Calculated properties

We ran r2SCAN meta-GGA on Ag3WO3F3 (R3) and found that its EFG tensor eigenvalue V_zz for F is 7.30 ×10²¹ V/m² and its EFG asymmetry parameter η at the F site is 0.44.